Simulation summary

r²SCAN predicts that Sr2CaAlWN5 in P-1, no. 2 has a mass density of 5.11 g/cm^3 and a cohesive energy per atom of 5.35 eV per atom.
r²SCAN gives SrMn3HfN5 in Pmmn, no. 59 a mass density of 6.47 g/cm^3, a decomposition energy ΔE_d (compound minus competing phases) of 35 meV atom⁻¹, a cohesive energy per atom of 5.15 eV per atom and a N(E_F) of 0.09 per eV per atom.
r²SCAN predicts that BaCaPtAs2 in C2/m, no. 12 has a mass density of 6.72 g/cm^3, a decomposition energy ΔE_d (compound minus competing phases) of 54 meV atom⁻¹ and a cohesive energy per atom of 4.27 eV per atom.
r²SCAN predicts that Sr3BiO5 in P1, no. 1 has a mass density of 5.95 g/cm^3, a decomposition energy ΔE_d (compound minus competing phases) of 19 meV atom⁻¹ and a cohesive energy per atom of 4.86 eV per atom.